First-principles data

Within DFT (r2SCAN), a neutral N interstitial in Sc2Cu2Bi (P4/mbm) (30-atom cell) is found to have a largest displacement of a host atom of 0.131 Å.
Neutral antisite Au on the Ag sublattice in orthorhombic Ag2Au6Ge (Cmmm) (27-atom host supercell) was studied in DFT (r2SCAN) (remark: doubtful: the cells may differ in a second way, such as a distortion that only some of them made, so their differences needn't come from the stated change), where its largest displacement of a host atom equals 0.292 Å.
Neutral interstitial H in tetragonal Co4Ir (I4/mmm) (25-atom host supercell) was studied in DFT (PBEsol), where its largest displacement of a host atom equals 0.082 Å.
Neutral interstitial H in trigonal La6RhSn2 (P31m) (27-atom host supercell) was studied in DFT (r2SCAN), where its largest displacement of a host atom equals 1.123 Å.
Within DFT (r2SCAN), a neutral O interstitial in VW2CN2 (P3m1) (24-atom cell) is found to have a largest displacement of a host atom of 0.682 Å.
Within DFT (r2SCAN), neutral interstitial Ar in cubic perovskite BZO (40-atom host supercell) is found to have a largest displacement of a host atom of 0.788 Å.
A neutral Li interstitial in CsAgPSe3 (P21/c) (24-atom cell) was studied in DFT (r2SCAN), where its largest displacement of a host atom equals 1.609 Å.
A neutral As self-interstitial in rhombohedral Al2As5BGa2 (R3m) (40-atom host supercell) was studied in DFT (r2SCAN), where its largest displacement of a host atom equals 0.758 Å.